DFT results

Q: What does PBEsol ΔSCF on r2SCAN+rVV10 geometries give for a C atom (in a molecule with no bond to the surface; bonded to H and 2 C; one of 5 alike) of intact adsorbed PhSH on SiO₂(101) (α-cristobalite, single SiOH: 4.9 nm⁻²) (0.61 nm⁻² coverage) (remark: its lab check passed, but had no case like this)?
A: The C 1s core ionization energy (relative to the vacuum level of the surface with no adsorbate, calibrated using one experimental peak) is 290.21 eV.

Q: What does HSE06 on r2SCAN geometries give for an O atom (bonded to 2 In and 1 Ga; 2.66 Å from the defect) at interstitial H (charge -1; as a hydroxyl; nearest metals Ga at 2.5 Å, In at 2.5 Å, Ga at 2.5 Å, Ga at 2.8 Å and In at 2.9 Å) in amorphous In-Ga-O with In:Ga = 1:5 (remark: such values missed their lab check; a learned potential made the glass; metals trap two of the electrons, and in HSE06 such forms are almost never as stable as charge +1)?
A: The ¹⁷O quadrupole coupling constant (C_Q) is 6.35 MHz.

Q: What does r2SCAN with spin–orbit coupling + Boltzmann transport with a constant mean free path give for ScIrGe (Pnma, no. 62) (crystal structure from r2SCAN, cell edges b, a, c in order of increasing length) (remark: not checked against measurements)?
A: The [ρ(B) − ρ(0)]/ρ(0) (orbital, B ⊥ J, mean of three axes, Bλ = 100 T nm) is 1.4 %, the [ρ(B) − ρ(0)]/ρ(0) (orbital, B ⊥ J, mean of three axes, Bλ = 1000 T nm) is 50 %, the longitudinal orbital MR (three-axis average, field × mean free path = 100 T nm) is 0.33 % and the longitudinal orbital MR (three-axis average, field × mean free path = 1000 T nm) is 8.1 %.

Q: What does r2SCAN+rVV10//rev-vdW-DF2 give for the reaction Ti(N(CH3)2)3(NH3)(Cp)* → Ti(HN(CH3)2)(N(CH3)2)2(NH2)(Cp)* on N/Ti-terminated TiN(100) (remark: this method puts whole depositions too far uphill)?
A: The ΔE of reaction with adsorbates at infinite separation is 0.03 eV.

Task: estimate the PBEsol (partly with r2SCAN force constants) + T-matrix and Boltzmann transport result for substitutional silver on the silicon site in 3C-silicon carbide (neutral defect with 3 unpaired electrons, concentration 1 × 10²⁰ cm⁻³) (remark: the same calculation in r2SCAN missed its lab check; leaves out scattering by the defect's spin or reorientation; may not be converged in the phonon mesh; from a small supercell, whose images affect the defect strongly).
Answer: drop in κ_lat at room temperature 61 % and defect-induced thermal resistivity at room temperature 3.2 m K/kW

Q: What does r2SCAN+rVV10 give for an unsupported (211) nanosheet comprising 5 cationic layers of antipolar Pbca-HfO₂ (indexed using lattice parameters 10.0, 5.2 and 5.0 Å, applied biaxial strain of +1.5%, nothing adsorbed) (remark: not checked against measurements)?
A: The cation-plane spacing d(1–2), numbered from the outermost plane, mean of top and bottom is 2.904 Å and the cation-plane spacing d(2–3), numbered from the outermost plane, mean of top and bottom is 2.900 Å.

Q: What does r2SCAN+rVV10 give for a surface O atom (bonded to H and Al, and to Al of the adsorbate; donating 2 H bonds to O; 0.2 Å above the adsorbate-free surface's top heavy atom) beside the adsorbed product of the step O-H* + O-AlMe(OiPr)* → (O)2Al(OiPr)* + CH4 (earlier: AlMe2(OiPr) monomer binds at O-H and loses Me as CH4) on hydroxylated α-Al2O3(0001), with 15.3 bridging OH per nm² (coverage 0.73 per nm²) (remark: the product may have lower forms)?
A: The d(O–H) is 0.98 Å, the d(O–Al) is 1.87 Å, the d(O–Al_ads) is 1.85 Å and the minimum hydrogen–acceptor distance in hydrogen bonds donated to oxygen is 2.05 Å.

Task: estimate the r2SCAN ΔSCF on r2SCAN+rVV10 geometries result for a C atom (in CH3In; bonded to 3 H and In) of reacted InMe3 (split into CH3In (on Si) and 2 × CH3 (on Si)) on bare Si(100), with buckled dimers (p(2×2)) (coverage 0.85 per nm²) (remark: not checked against measurements; other products may be lower).
Answer: C 1s XPS chemical shift vs. gas-phase In(CH3)3 (C bonded to 3 H and In) -0.76 eV, initial-state part of the C 1s shift (relative to C bonded to 3 H and In in gaseous InMe3) 1.25 eV and final-state (screening) part of the C 1s shift (relative to C bonded to 3 H and In in gaseous InMe3) -2.01 eV

Q: What does PBEsol (partly with r2SCAN force constants) + T-matrix and Boltzmann transport give for P on O's site in wurtzite BeO (P63mc) (charge -1, no free-carrier scattering, 1e20 defects/cm³, averaged over directions) (remark: the same calculation in r2SCAN missed its lab check on dopants that give free carriers; the defect's scattering is probably a little low; the change in the bonds probably reaches beyond the atoms calculated)?
A: The lattice contribution to the thermal conductivity at 200 K is 274 W/(m K), the lattice contribution to the thermal conductivity at 400 K is 141 W/(m K) and the lattice contribution to the thermal conductivity at 600 K is 99.2 W/(m K).

Task: estimate the HSE06 on r2SCAN+rVV10 geometries result for polar orthorhombic (Pca21) ZrO2 with Gd on 6.25% of the cation sites and compensating vacancies on 1.56% of the O sites ((111) film at 0% biaxial strain, one quasi-random Zr30Gd2O63 cell, uniform polarization reversal with the polar and spacer layers swapping roles) (remark: 4f levels left out).
Answer: calculated energy gap (at the transition state) 5.42 eV

Q: What does LDA on r2SCAN+rVV10 geometries give for the 4-cation-layer rutile (P42/mnm) TiO₂(110) slab in vacuum (2×1 cell, with 1 × (O replaced by 2 F) on each face per 38 Å² cell) (remark: not checked against measurements)?
A: The surface energy σ (mean of both faces, relative to the crystal and free HF and H2O at 0 K) is 0.10 J/m^2, the reaction energy relative to the bare film per O replaced by 2 F, consuming HF and releasing H₂O (negative if favorable) is -1.593 eV and the unsigned vacuum potential jump ΔV_vac between opposite faces is 0.00 eV.

Task: estimate the DFT (LDA) result for Cr-doped m-Hf₀.₅Zr₀.₅O₂ (P21/c), 6.25 cat% Cr, with 1.56% compensating O vacancies (0 GPa, Hf₁₅Zr₁₅Cr₂O₆₃ quasirandom supercell, single configuration) (remark: not checked against measurements).
Answer: direction-averaged optical permittivity 5.23